Calculated properties

the study of a defect (r2SCAN+rVV10, against HSE06's band edges) run on tellurium-I, Co interstitial finished: defect's formation energy in mid-gap, under the growth that favours it = 1.54 eV, interstitial's formation energy in mid-gap, from its element = 0.96 eV
r2SCAN+rVV10 run on C1 N4 O2 Rb1 (C2/c, #15) finished: density = 2.84 g/cm³, energy above competing phases = 663 meV/atom, cohesive energy = 4.40 eV/atom
r²SCAN run on TlZnF3 (thallium zinc fluoride) (Pm-3m, #221) finished: shear modulus = 35 GPa, Young's modulus = 92 GPa
r²SCAN run on Ti3Si (titanium silicide) (P6_3/mmc, #194), dilute In solute finished: heat of solution of In = -0.70 eV, heat of solution of In at saturation = 0.08 eV, change of volume by one atom of In = 9.9 Å³
HSE06+D3 run on Ba1 O7 Te2 Zn1 (Ama2, #40) finished: calculated band gap = 3.8 eV
r2SCAN+rVV10 run on Mg-Ag-Sn compound Mg2Ag5Sn (Pbam, #55) finished: elongation of the equilibrium shape = 1.02, flatness of the equilibrium shape = 1, share of the equilibrium shape on its main form of face = 31 %, mean surface energy of the equilibrium shape = 0.995 J/m², formation energy of a 5 nm particle = 0.043 eV per atom, sphericity of the equilibrium shape = 0.93
GGA-PBEsol run on Zr2AlC MAX phase (P6_3/mmc, #194) finished: volume = 17 Å³ per atom
r²SCAN run on YFe2B6 (yttrium iron boride) (Immm, #71) finished: bulk modulus = 213 GPa
r2SCAN+rVV10 run on Zr5Se8 (zirconium selenide) (Cm, #8) finished: density = 5.88 g/cm³, energy above competing phases = 78 meV/atom, cohesive energy = 5.46 eV/atom, states at Fermi level = 0.45 per eV per atom
r2SCAN+rVV10 run on C15 KBi2, (331)-oriented surface finished: work function = 3.1 eV
HSE run on Be35MnSe36 (beryllium manganese selenide) (Cm, #8) finished: calculated band gap = 3.7 eV
r²SCAN run on HfZrRu2H6 (hafnium zirconium ruthenium hydride) (Amm2, #38) finished: density = 9.10 g/cm³, energy above competing phases = 0 meV/atom, cohesive energy = 4.30 eV/atom, states at Fermi level = 0.21 per eV per atom
r²SCAN run on Ca2YNbO6 (calcium yttrium niobium oxide) (P2_1/c, #14), (10-1)-oriented surface finished: surface energy = 1.2 J/m²
r²SCAN run on Cu3 Se4 Si1 (I-42m, #121) finished: density = 5.41 g/cm³, energy above competing phases = -16 meV/atom, cohesive energy = 3.67 eV/atom, states at Fermi level = 0.69 per eV per atom
HSE run on Ge1 O56 Si7 V16 (R-3, #148) finished: calculated band gap with spin-orbit coupling = 3.81 eV
r2SCAN, against HSE06's band edges run on Mg3HgS4 (magnesium mercury sulfide) (P-43m, #215), Na-for-Hg substitution finished: defect's acceptor level, above the valence-band top = 0.91 eV, defect's deepest level, from the nearer band edge = 0.91 eV, peak of the defect's emission = 1.49 eV, defect's classical barrier to capture = 0.95 eV